First-principles data

[r²SCAN] gallium monoarsenide (F-43m, cubic), Cu substituting for Ga at the As core of a 30° Shockley partial, Burgers vector 1/6⟨112⟩, line along ⟨110⟩, glide plane (111), core structure: glide set, with its core atoms paired along the line, one defect per 16.0 Å of line: nearest-neighbour distance of Cu in the bulk, charge state -2 = 2.35 Å, Löwdin charge of Cu in the bulk, charge state -2 = 0.74 e
[r²SCAN] an extra Cu atom in amorphous Ge2As3Se5, charge -1, mean over cells' lowest sites (remark: this method missed its lab check; a learned potential made the glass; the guest binds to a flaw of the glass in some cells): minimum interatomic distance to Cu = 2.38 Å